crystal	space group	theory	result
cubic BaPtSi	P2_13, no. 198	r2SCAN	current spin polarisation (positive for majority spin) 0.00 %; smallest principal plasma frequency 2.49 eV; max. eigenvalue of the ωp tensor 2.49 eV; ρλ product 42.6 10⁻¹⁶ Ω m²; ρλ along the best axis 42.6 10⁻¹⁶ Ω m²; ρλ figure of merit along the least favorable axis 42.6 10⁻¹⁶ Ω m²
NiAs-type titanium monoarsenide	-	r2SCAN with the coupling to phonons	Sommerfeld coefficient γ (r2SCAN, SOC-corrected where applicable) 5.12 mJ/(mol K²)
LiNbO3-type zinc metagermanate	R3c, no. 161	a model fitted to full electron-phonon transport (PBEsol, on bands fitted to HSE06's)	peak directionally averaged thermoelectric power factor for electrons, predicted by a model fit to full matrix elements 4.2 μW/(cm K²)
orthorhombic AgBaSe3Y	Cmcm, no. 63	HSE06, with r2SCAN's spin-orbit correction	theoretical energy gap of the photodiode's absorbing layer 1.99 eV